Calculated properties

GGA-PBE run on AlGa₅As₆ (Cm) finished: lowest Γ-point phonon frequency excluding acoustic modes (imaginary reported as negative) = 60.12 1/cm
MACE-MPA-0 (machine-learned potential) run on TiTaAl₄ (Amm2) finished: lowest Γ-point phonon frequency excluding acoustic modes (imaginary reported as negative) = 147.8 1/cm
GGA-PBEsol run on Ga5PAs4 (R3m) finished: lowest Γ-point phonon frequency excluding acoustic modes (imaginary reported as negative) = 44.05 1/cm
PET-OMat-S (machine-learned potential) run on TiIrSi₂ (Pmn2₁) finished: lowest Γ-point phonon frequency excluding acoustic modes (imaginary reported as negative) = 35.61 1/cm
GGA-PBE run on Ta2NbRu3 (P4/mmm) finished: lowest Γ-point phonon frequency excluding acoustic modes (imaginary reported as negative) = 66.13 1/cm
SevenNet-0+D3(BJ) (machine-learned potential) run on InGaSSe (R3m) finished: lowest Γ-point phonon frequency excluding acoustic modes (imaginary reported as negative) = 34.05 1/cm
SevenNet-l3i5 (machine-learned potential) run on ScInGa₂O₆ (P-3m1) finished: lowest Γ-point phonon frequency excluding acoustic modes (imaginary reported as negative) = 93.40 1/cm
GGA-PBEsol run on PdSeS (Pca21) finished: lowest Γ-point phonon frequency excluding acoustic modes (imaginary reported as negative) = 31.45 1/cm
PET-OMat-S (machine-learned potential) run on CdHgZnTe3 (Imm2) finished: lowest Γ-point phonon frequency excluding acoustic modes (imaginary reported as negative) = 26.52 1/cm
MACE-MPA-0 (machine-learned potential) run on TiTa₂Si₆ (C222) finished: lowest Γ-point phonon frequency excluding acoustic modes (imaginary reported as negative) = 123.1 1/cm
PET-OMat-S (machine-learned potential) run on In5P3As2 (Imm2) finished: lowest Γ-point phonon frequency excluding acoustic modes (imaginary reported as negative) = 47.78 1/cm
MACE-MPA-0+D3(BJ) (machine-learned potential) run on Bi₃SbSeTe₅ (Cm) finished: lowest Γ-point phonon frequency excluding acoustic modes (imaginary reported as negative) = 38.57 1/cm